DFT results

| formula | system | functional | remark | ¹⁷O QCC (C_Q) [MHz] |
|---|---|---|---|---|
| amorphous InGaZnO4 with a low mass density of 4.75 g cm⁻³ | O atom (bonded to 3 In and 1 Zn; 2.71 Å from the defect) at an O vacancy holding one H (charge +1; as H on metal; the missing O was bonded to 2 In and 1 Zn; nearest metals In at 1.7 Å, In at 2.4 Å, Ga at 3.1 Å, Zn at 3.3 Å and In at 3.6 Å) | HSE06 on r2SCAN geometries | such values missed their lab check; a learned potential made the glass | -2.20 |